RPBE ΔSCF on r2SCAN+rVV10 geometries run on clean Mo(110), S atom (bonded to 4 Mo of the surface) of reacted SOCl2 (split into S (on Mo), O (on Mo) and 2 × Cl (on Mo)), coverage 0.89 per nm² (remark: not checked against measurements; other products may be lower) finished: S 2p3/2 core-level shift relative to S bonded to O and 2 Cl in gas-phase SOCl2, with the work function of the adsorbate-free surface added = -7.94 eV
HSE run on B4 zinc(II) oxide, point defect N_i, charge +1, spin 1, about Cs symmetry finished: total nitrogen spin population = 1.16 electrons, total oxygen spin population = 0.71 electrons, total zinc spin population = 0.13 electrons